Ir(111)–K-terminated KMgF₃(001) interface by r2SCAN+rVV10 → separation between the metal and substrate slabs 3.25 Å
GaAs0.625Sb0.375/Al0.75Ga0.25As0.6875Sb0.3125 on GaAs(001) by HSE06 with spin–orbit coupling → conduction band offset Ec(Al₀.₇₅Ga₀.₂₅As₀.₆₈₇₅Sb₀.₃₁₂₅) − Ec(GaAs₀.₆₂₅Sb₀.₃₇₅) 0.0581 eV, valence band offset Ev(GaAs₀.₆₂₅Sb₀.₃₇₅) − Ev(Al₀.₇₅Ga₀.₂₅As₀.₆₈₇₅Sb₀.₃₁₂₅) 0.422 eV, calculated band gap Eg of GaAs₀.₆₂₅Sb₀.₃₇₅ 0.859 eV, calculated band gap Eg of Al₀.₇₅Ga₀.₂₅As₀.₆₈₇₅Sb₀.₃₁₂₅ 1.34 eV
tetragonal K₂HgO₂(001) with a zinc-blende BeTe(110) overlayer by r2SCAN+rVV10 → ideal work of separation (W_sep) 0.174 J/m^2, shortest distance across the interface 3.45 Å, interface dipole potential 0.491 eV
monoclinic Ta₂O₅(111) with a hexagonal Hf₂S(0001) overlayer by r2SCAN+rVV10 (remark: this method failed a lab check: work of separation) → ideal work of separation (W_sep) 2.84 J/m^2